First-principles data

Within r²SCAN, InAl7N5AsP2 in Pm (-2% uniaxial strain along [010]) is found to have a longest center-to-vertex distance in the P coordination polyhedron of 2.394 angstrom.

As2 B4 P1 Sb1 in #25 (+0.5% (100) biaxial strain) was studied in r²SCAN, where its longest center-to-vertex distance in the P coordination polyhedron equals 2.029 angstrom and its out-of-plane strain normal to (100) equals -0.132 %.

Within r²SCAN, Ba1 Hf1 O8 P2 in #12 (+1.5% [001] uniaxial strain) is found to have a longest center-to-vertex distance in the P coordination polyhedron of 1.552 angstrom and an average transverse strain of -0.359 %.

Within r²SCAN, As1 Mo1 P1 in #36 (-2.25% (001) biaxial strain) is found to have a longest center-to-vertex distance in the P coordination polyhedron of 2.483 angstrom and an out-of-plane strain normal to (001) of 1.634 %.

Within GGA-PBEsol, ordered GaP₀.₆As₀.₄ in #8 (at 3 GPa) is found to have a longest center-to-vertex distance in the P coordination polyhedron of 2.342 angstrom and a volume change of -3.463 %.

Within HSE, Al2In2PAsSb2 in Fmm2 (+2% uniaxial strain along [100]) is found to have a longest center-to-vertex distance in the P coordination polyhedron of 2.587 angstrom and an average transverse strain of -0.511 %.

B2 N1 P1 in #26 (+2.4% (001) biaxial strain) was studied in r²SCAN, where its longest center-to-vertex distance in the P coordination polyhedron equals 1.999 angstrom and its out-of-plane strain normal to (001) equals -0.293 %.

Al3 In1 N3 P1 in #6 (-2.25% (001) biaxial strain) was studied in r²SCAN, where its longest center-to-vertex distance in the P coordination polyhedron equals 2.310 angstrom and its out-of-plane strain normal to (001) equals 1.644 %.

Al1 In1 P1 Sb1 in #25 (-3% (001) biaxial strain) was studied in r²SCAN, where its longest center-to-vertex distance in the P coordination polyhedron equals 2.566 angstrom and its out-of-plane strain normal to (001) equals 2.981 %.

Within r²SCAN+D3(BJ), P2 S1 Se3 Zr4 in #6 (-2.25% [100] uniaxial strain) is found to have a longest center-to-vertex distance in the P coordination polyhedron of 2.645 angstrom and an average transverse strain of 0.517 %.

Al1 As1 B2 P2 in #44 (-0.5% (100) biaxial strain) was studied in HSE, where its longest center-to-vertex distance in the P coordination polyhedron equals 2.028 angstrom and its out-of-plane strain normal to (100) equals 0.223 %.

Within r²SCAN, Nb4AsP3 in C2 (+1.5% biaxial strain in the (001) plane) is found to have a longest center-to-vertex distance in the P coordination polyhedron of 2.616 angstrom and an out-of-plane strain normal to (001) of -0.633 %.

Al2B4N3P3 in C222 was studied in r²SCAN, where its longest center-to-vertex distance in the P coordination polyhedron equals 2.258 angstrom.

Al2 As3 Ga2 P1 in #42 was studied in r²SCAN, where its longest center-to-vertex distance in the P coordination polyhedron equals 2.383 angstrom.

P in Amm2 (+2% biaxial strain in the (001) plane) was studied in r²SCAN+D3(BJ), where its longest center-to-vertex distance in the P coordination polyhedron equals 2.329 angstrom and its out-of-plane strain normal to (001) equals -1.130 %.

Al1 Ga2 N1 P2 in #44 (at 8 GPa) was studied in r²SCAN, where its longest center-to-vertex distance in the P coordination polyhedron equals 2.279 angstrom and its volume change equals -6.101 %.